DFT results

With ωB97M-V//ωB97X-D3(BJ), we obtain for gaseous AlPh (name: phenylaluminium) (remark: not checked against measurements) a first adiabatic ionization energy of 7.57 eV.
With transition-state theory on optB88-vdW//r2SCAN+rVV10, we obtain for the reaction Mo(CO)6 → Mo(CO)5* + CO at a full inhibitor layer of pyridine (bound by pyridine → pyridine*; 0.9 per nm²) on amorphous Al2O3 film surface with an areal OH density of 7.2/nm² (10 Pa gas pressure, 1.11 nm² cell) (remark: not checked against measurements; one patch of a glass that a learned potential made; the slab has a lower form; with estimated vibrations) a log₁₀ of the net reaction rate per surface site (s⁻¹) at 150 °C, side reactions ignored of -1.5, a log₁₀ of the net reaction rate per surface site (s⁻¹) at 250 °C, side reactions ignored of -1.2 and a log₁₀ of the net reaction rate per surface site (s⁻¹) at 350 °C, side reactions ignored of -1.1.
With r2SCAN on r2SCAN+rVV10 geometries, we obtain for the adsorbed product of the step O-HfI3* + H2O → O-HfI2(OH)* + HI (earlier: HfI4 binds at O-H and loses I as HI) on hydroxylated monoclinic HfO2(-111), with 2.3 terminal OH and 2.3 bridging OH per nm² (coverage 0.76 per nm²) (remark: the product may have lower forms) an E_vac(with adsorbate) − E_vac(without adsorbate) of 0.70 eV.
Calculations on a surface Zn atom (bonded to 5 O; 1.2 Å below the adsorbate-free surface's top heavy atom; one of 2 alike) beside the adsorbed product of the step OH* + EtSH → SEt* + H2O on hydroxyl-terminated wurtzite ZnO(0001) with bridging OH at a surface density of 5.6 nm⁻² (at a coverage of 0.92/nm²) with r2SCAN+rVV10 (remark: the slab has an unscreened polarization field; the product may have lower forms) yield a Zn-O bond length (min) of 1.97 Å and a longest Zn–O bond length of 2.23 Å.
Calculations on an unsupported 5-cation-layer ZrO2 (-111) slab cleaved from the monoclinic P21/c phase (clean film held at -3% biaxial lattice strain) with r2SCAN+rVV10 (remark: not checked against measurements) yield an effective coordination number in cation layer 1 from the surface, averaged over both faces of 5.9, an effective coordination number in cation layer 2 from the surface, averaged over both faces of 6.8 and an effective coordination number in cation layer 3 from the surface, averaged over both faces of 6.8.
Calculations on the reaction Al(N(CH3)2)(Cp)* → Al(Cp)* + N(CH3)2* on Al-terminated RuAl(100) with r2SCAN+rVV10//rev-vdW-DF2 (remark: the same calculation in rev-vdW-DF2 missed its lab check) yield a barrier height from the adsorbed reactant to the transition state of 1.35 eV.
Calculations on an H atom (neighbours Ga at 1.64 Å (which has 3 O), Ga at 1.85 Å (3 O); nearest O at 2.71 and 2.76 Å) at an O vacancy holding two H (charge 0; as two H on metals; the missing O was bonded to 2 Ga and 1 Zn; nearest metals Ga at 1.7 Å, Ga at 1.9 Å, Zn at 3.4 Å, In at 3.9 Å and Ga at 4.1 Å) in low-density a-InGaZnO4 (ρ = 5.24 g/cm³) with LAK on r2SCAN geometries (remark: such values missed their lab check, which had only other elements; a learned potential made the glass) yield a ²H QCC (C_Q) of 0.088 MHz and an electric field gradient asymmetry parameter of 0.10.
With RPBE on rescaled rev-vdW-DF2 geometries, we obtain for the NiAl(110) slab with one Hf atom substituted at the Al site 2.1 Å below its Al/Ni-terminated surface (remark: the same calculation in rev-vdW-DF2 missed its lab check on pure metals) a substitution energy E_sub (Hf on the Al site, elemental solid reference states) of 0.50 eV and a solute segregation energy (zero at the corresponding site 4.2 Å deep, negative where this site is more stable) of -0.25 eV.